Calculated properties

[DFT (r2SCAN)] α-Al2O3, Mg_Al-Ge_Al complex, q = 0 (remark: such values missed their lab check, which had only other elements): initial-state Al 2p BE shift vs. the perfect crystal (avg. of 3 atoms, 2.8 Å from defect center) = -0.03 eV, initial-state Al 2p BE shift vs. the perfect crystal (avg. of 2 atoms, 2.9 Å from defect center) = 0.04 eV
[LAK on r²SCAN geometries] low-density a-InGaZnO4 (ρ = 5.24 g/cm³), Zn atom (neighbours O at 1.94, 2.05 and 2.09 Å; H at 1.54 Å; nearest metal Ga at 2.70 Å; 1.54 Å from the defect) at an O vacancy with one H 2.5 Å away (charge -1; as H on metal; the missing O was bonded to 2 In and 2 Zn; the metals nearest to the vacant site are In at 1.7 Å, Zn at 1.8 Å, In at 2.1 Å, Zn at 2.3 Å and Ga at 3.4 Å) (remark: such values missed their lab check; a learned potential made the glass; it may ionize in a larger cell; metals trap two of the electrons, and in HSE06 such forms are almost never as stable as charge +1; the sign means little, as η is near 1): C_Q (e²qQ/h) of ⁶⁷Zn = 41.8 MHz, EFG asymmetry parameter η = 0.96
[hybrid DFT (HSE06)] A-type La2O3, point defect Sb_La, spin magnetic moments of 0 and 1 μB in charge states +2 and +1, respectively, metastable in charge state +2 (remark: one charge is never the lowest (negative U); the host also self-traps holes; such values missed their lab check): PL FWHM (0 K, hole capture, initial charge +1) = 0.44 eV
[HSE06-D3(BJ)//r²SCAN+rVV10] F-terminated bixbyite In2O3(111) (3.4 F nm⁻²), reaction In* + 3 F* + 2 CH3COOH(g) → In vacancy + InF(CH3COO)2(g) + 2 HF(g) at a top In atom (originally bonded to 3 O and 3 F), simulation cell with a 1.78 nm² cross-section parallel to the surface (remark: r2SCAN+rVV10 missed its lab check on which materials etch): net reaction energy per atom removed = 5.04 eV
[ωB97M-V//ωB97X-D3(BJ)] gas-phase proton-transfer reaction GeCl(NH2)3 + NH3 → Ge(NH2)4 + HCl: Eckart transmission coefficient for the highest-energy transition state at 100 °C = 1, Eckart transmission coefficient for the highest-energy transition state at 200 °C = 1, Eckart transmission coefficient for the highest-energy transition state at 300 °C = 1, Eckart transmission coefficient for the highest-energy transition state at 400 °C = 1
[hybrid DFT (HSE06)] C vacancy near the SiO2/4H-SiC interface on the polar faces (model 3), 0.7 Å inside 4H-SiC from interface 2, where its C face (000-1) meets SiO2, site bonded to 4 Si (remark: one site in one model; shallow levels aren't counted; the defect moves or rebonds away from this site; includes a wider rearrangement of the stack): most stable defect charge state at the valence-band edge of 4H-SiC = 2 e, lowest-formation-energy charge state at the 4H-SiC conduction band minimum = 0.00 e
[rev-vdW-DF2] ALD surface step H2O* + Cl* → HCl* + OH* on Ir(111) with 7.8 nm⁻² of preadsorbed Cl, 1.03 nm² of surface per periodic cell (remark: not checked against measurements; the layer rearranges into a higher form than its reference, and a lower one may exist; the search may have missed a lower arrangement of the layer): energy of reaction with all species adsorbed separately = 1.15 eV
[BEEF-vdW on rev-vdW-DF2 geometries] (111) face of bare silver, ordered monolayer of the phosphonic acid C10H6F17O3P (R-PO(OH)2 → RPO3* + H2, R = 1H,1H,2H,2H-perfluorodecyl), 1-molecule cell, 2.78 molecules/nm² (remark: this kind of calculation missed its lab check; such changes were mostly too negative): work function change upon coating = 2.21 eV
[r²SCAN on r²SCAN+rVV10 geometries] HfO2(001) (monoclinic, hydroxylated, bridging OH at 7.6 nm⁻²), surface Hf atom (bonded to 6 O, and to F of the adsorbate; 1.0 Å below the adsorbate-free surface's top heavy atom) beside reacted HF (split into F (on Hf) and H (on O)), areal coverage of 0.95 per square nanometer (remark: other products may be lower): Hf Bader charge (ground state) = 2.70 e, final-state Bader charge of Hf, including the core-hole charge = 2.87 e
[binary-encounter-Bethe (BEB) theory on G0W0 levels//ωB97X-D3(BJ)] gaseous MoBr5, name: molybdenum pentabromide (remark: not checked against measurements): 70 eV total electron ionisation (EI) cross-section = 26.8 Å², 100 eV total electron ionisation (EI) cross-section = 25.0 Å², 200 eV total electron ionisation (EI) cross-section = 18.7 Å², 500 eV total electron ionisation (EI) cross-section = 10.5 Å², 1000 eV total electron ionisation (EI) cross-section = 6.26 Å²
[r²SCAN+rVV10] β-Si3N4(0001) with respective NH2 and NH surface densities of 6.0 and 6.0 nm⁻², reaction N-AlMe(OiPr)* + N2H4 → N-Al(OiPr)(NHNH2)* + CH4 (co-reactant's ligand exchange; following N-H* + AlMe2(OiPr) → N-AlMe(OiPr)* + CH4; the grafted Al is bonded to one N and two NH2 of the surface), calculated in a cell of 1.50 square nanometers (remark: not checked against measurements): adsorption energy E_ads of the reactant (negative = exothermic) = -0.56 eV, reaction energy from separated reactants to separated products = -1.07 eV, energy of reaction with all products still adsorbed, relative to the isolated reactants = -1.24 eV, desorption energy E_des of the gaseous product = 0.17 eV
[HSE06 on r²SCAN geometries] amorphous In-Ga-Zn oxide (In:Ga:Zn = 3:2:1), O atom (neighbours Zn at 2.09 Å (which has 4 O), In at 2.13 Å (6 O), In at 2.15 Å (5 O), In at 2.23 Å (6 O); 3.03 Å from the defect) at interstitial H (charge -1; as H on metal; nearest metals Zn at 1.7 Å, In at 2.0 Å, Ga at 3.0 Å, In at 3.3 Å and Zn at 3.4 Å) (remark: such values missed their lab check; a learned potential made the glass; usually not the lowest form at this charge; includes a lasting rearrangement of the glass): electric quadrupole coupling constant C_Q of the O-17 nucleus = 1.60 MHz, EFG asymmetry parameter η = 0.65
[DFT (r2SCAN)] amorphous ternary oxide containing indium and zinc in a mole ratio of 5 to 1, Zn atom (bonded to 5 O; 3.72 Å from the defect) at an O vacancy (charge +2; the missing O was bonded to 4 In; nearest metals In at 2.3 Å, In at 2.7 Å, In at 2.7 Å, In at 2.8 Å and In at 3.4 Å) (remark: such values missed their lab check; a learned potential made the glass): C_Q (e²qQ/h) of ⁶⁷Zn = 12.3 MHz, EFG asymmetry parameter η = 0.84
[RPBE//r²SCAN+rVV10] clean (111)A surface of GaAs with 2×2 reconstruction, reaction Sb2(g) → Sb2* (adsorption of a growth species), cell cross-section 1.66 nm² parallel to the surface (remark: not checked against measurements): adsorption energy E(surface + adsorbate) − E(surface) − E(free adsorbate) = -0.64 eV
[DFT (r2SCAN)] amorphous ternary oxide containing indium and zinc in a mole ratio of 1 to 1, Zn atom (bonded to 4 O; 2.87 Å from the defect) at an O vacancy with one H 4.6 Å away (charge -1; as H on metal; the missing O was bonded to 3 In and 1 Zn; the metals nearest to the vacant site are In at 1.7 Å, In at 2.3 Å, In at 2.5 Å, In at 2.5 Å and Zn at 3.5 Å) (remark: not checked against measurements; a learned potential made the glass; it may ionize in a larger cell; metals trap two of the electrons, and in HSE06 such forms are almost never as stable as charge +1; without the cell's charged background, about 0.2 eV higher per unit of positive charge; with the core hole its sign may differ): Zn 1s BE shift (initial state only) vs. mean Zn BE of the defect-free film = -0.10 eV, change in the atom's initial-state Zn 1s binding energy on introducing the defect = -0.07 eV
[r²SCAN+rVV10 on rev-vdW-DF2 geometries] hydrogen-terminated silicon (111) surface with a single hydrogen atom on every outermost silicon atom, ordered monolayer of the alkene C8H3F5 (Si-H* + R-CH=CH2 → Si-CH2CH2R*, R = pentafluorophenyl) (remark: not checked against measurements; a small difference, which magnifies errors): differential reaction energy per molecule from 2.61 to 3.13 molecules/nm² (negative = favorable) = -2.4 eV, differential reaction energy per molecule from 3.13 to 3.91 molecules/nm² (negative = favorable) = -2.5 eV